Computed values

DFT (PBEsol) gives YPtAg (P2_1/m) a density of states within about 0.4 eV of the Fermi level of 0.472 states/eV per atom.
DFT (r2SCAN) gives Ti substituting for V in Ta2VRu5 (Pbam) (1 in 4) a density of states within about 0.4 eV of the Fermi level of 0.513 states/eV per atom.